First-principles data

B2GP-PLYP-D3(BJ)//ωB97X-D3(BJ) gives the AlBr + O⁻ channel of DEA to gaseous AlOBr (remark: not checked against measurements) a minimum energy thermochemically required for the reaction at 0 K of 3.03 eV.

detailed balance with unit sticking on r²SCAN+rVV10//rev-vdW-DF2 gives adsorbed H$_{2}$ on the Ni-terminated (100) surface of δ-Ni$_{2}$Si (axis convention b < a < c) (remark: the same calculation in rev-vdW-DF2 missed its lab check on binding energies) a log10(k$_{des}$/s⁻¹) at 200 °C of 7.4, a log10(k$_{des}$/s⁻¹) at 300 °C of 8.6 and a log10(k$_{des}$/s⁻¹) at 400 °C of 9.5.

PBE0-D3(BJ)/SMD//B3LYP-D4 with no outer waters gives the aqueous conversion of [Ni(H2O)6]³⁺ (octahedral, doublet) to [Ni(H2O)6]³⁺ (octahedral, quartet) (remark: not checked against measurements) a standard Gibbs free energy change at 25 °C of 21.9 kJ mol⁻¹.

HSE06 (partly with r²SCAN force constants) + T-matrix and Boltzmann transport gives Zn on Be's site in wurtzite BeO (P63mc) (neutral, 1e20 defects/cm³) (remark: the same calculation in r2SCAN missed its lab check) an average phonon-defect scattering rate at 3 THz due to force-constant changes only of 0.36 ns⁻¹, an average phonon-defect scattering rate at 4 THz due to force-constant changes only of 1.3 ns⁻¹, an average phonon-defect scattering rate at 6 THz due to force-constant changes only of 11 ns⁻¹, an average phonon-defect scattering rate at 8 THz due to force-constant changes only of 83 ns⁻¹, an average phonon-defect scattering rate at 12 THz due to force-constant changes only of 71 ns⁻¹ and an average phonon-defect scattering rate at 16 THz due to force-constant changes only of 45 ns⁻¹.

optB88-vdW//rev-vdW-DF2 gives the (010) surface plane of scandium monosilicide (ScSi) (Cmcm) (outer planes as cut: Si/Sc/Sc/Si at depths of 0.0/0.6/2.8/3.3 Å, axes: 4.0 × 9.9 × 3.7 Å) (remark: not checked against measurements) an E$_{vac}$ − E$_{F}$ of 4.95 eV.

binary-encounter-Bethe (BEB) theory on Hartree-Fock orbitals with an ωB97M-V threshold gives gaseous Zr(NEt2) (name: (diethylamido)zirconium) (remark: not checked against measurements; Hartree-Fock's electronic state may differ from DFT's; a ground state's spin is unsure) a total electron impact ionisation cross-section at 8 eV of 1.67 Å², a total electron impact ionisation cross-section at 10 eV of 3.12 Å², a total electron impact ionisation cross-section at 12 eV of 4.47 Å², a total electron impact ionisation cross-section at 15 eV of 6.38 Å², a total electron impact ionisation cross-section at 20 eV of 9.99 Å² and a total electron impact ionisation cross-section at 30 eV of 14.8 Å².

RPBE predicts that the Al surface vacancy on Al/Zr-terminated L1_2-Al$_{3}$Zr(111) (ideal, unreconstructed surface) (remark: the same calculation in r2SCAN missed its lab check on pure metals' adatoms) has a barrier height for migration of 1.08 eV and an E$_{f}$ + E$_{m}$, stoichiometric, 300 °C of 2.71 eV.

HSE06 ΔSCF on r²SCAN+rVV10 geometries gives a C atom (in C6H10; bonded to 2 H and 2 C; one of 2 alike) of reacted 3-hexyne (turned into C7H13 (with CH3 from the slab, on Si)) on α-cristobalite SiO2(101) with 2.4 OSiMe3 and 2.4 OH per nm² (coverage 0.61 per nm²) (remark: not checked against measurements; one of several forms of this termination; other products may be lower) a core-level C 1s binding-energy shift (relative to C bonded to 2 H and 2 C in gaseous hexyne) of -2.11 eV.